With RPBE//rev-vdW-DF2, we obtain for CO2* → CO* + O* on Mo(110) at a CO precoverage of 7.1 nm⁻² (1.12 nm² of surface per periodic cell) (remark: no saddle, as the path falls straight to the products) an energy of the proposed path's top above the adsorbed reactant of 0.01 eV and an energy of the proposed path's top above the separately adsorbed products of 1.47 eV.
With rev-vdW-DF2, we obtain for the reaction Ru(dmpd)* → Ru* + dmpd* on Ru(10-11) (dmpd: 2,4-dimethylpentadienyl) (remark: this method missed its lab check; no saddle, as the path falls straight to the products) an energy of the proposed path's top above the adsorbed reactant of 0.41 eV.